Simulation summary

Formula; Symmetry; System; Functional; Result
titanium silicide (TiSi₂); Fddd, no. 70; ruthenium atoms randomly occupying titanium lattice sites, concentration 19% on the titanium sublattice, 6.2 per 100 sites overall; r2SCAN on PBEsol geometries; "estimated relative weight of Ti states in the Fermi-level PDOS 65 %; estimated relative weight of Si states in the Fermi-level PDOS 17 %; estimated relative weight of Ru states in the Fermi-level PDOS 19 %"
intermetallic NiAl; Pm3̄m, no. 221; silicon atoms randomly occupying aluminum lattice sites, concentration 12% on the aluminum sublattice, 6.1 per 100 sites overall; r2SCAN on PBEsol geometries; "estimated relative weight of Ni states in the Fermi-level PDOS 90 %; estimated relative weight of Al states in the Fermi-level PDOS 8 %; estimated relative weight of Si states in the Fermi-level PDOS 2 %"
nickel silicide (NiSi); Pnma, no. 62; antimony atoms randomly occupying silicon lattice sites, concentration 6% on the silicon sublattice, 3.1 per 100 sites overall; r2SCAN on PBEsol geometries; "estimated relative weight of Ni states in the Fermi-level PDOS 80 %; estimated relative weight of Si states in the Fermi-level PDOS 18 %; estimated relative weight of Sb states in the Fermi-level PDOS 2 %"